| Formula | Symmetry | Case | Theory | Remark | Electron effective mass m* [m_e] |
|---|---|---|---|---|---|
| rhombohedral PbLiNaGeBr3Cl3 | R3 | 1:1 superlattice | DFT-r2SCAN | doubtful | 0.94 |